Computed values

With r2SCAN+rVV10, we obtain for Ba2ZnNpS5 in Cmc21, No. 36 a formation enthalpy of -2.0 eV atom⁻¹.
With DFT-r2SCAN, we obtain for EuMg2As2 in P-3m1 a NN Mg–As separation of 2.66 Å and a NN Eu–As separation of 3.15 Å.